Simulation summary

At the RPBE level, Ru diffusion along the Σ3 (111)[1-10] symmetric tilt grain boundary in fcc Rh (remark: the same calculation in r2SCAN missed its lab check) shows an activation energy for migration of the Ru–vacancy pair on Rh sites along [1-10] of 1.81 eV and an activation energy for migration of the Ru–vacancy pair on Rh sites along [11-2] of 1.81 eV.